## α-cristobalite SiO2 (101) with a trimethylsiloxy grafting density of 2.4 nm⁻² and a surface OH density of 2.4 nm⁻², C atom (in a molecule with no bond to the surface; bonded to 2 H, C and Si) of intact adsorbed Si(nPr)(OMe)3, coverage 0.61 per nm²
r2SCAN ΔSCF on r2SCAN+rVV10 geometries results
remark: its lab check passed, but had no case like this; one of several forms of this termination
binding energy E_b of the carbon 1s level with respect to the vacuum level of the surface without adsorbates (calibrated to one measured line): 289.47 eV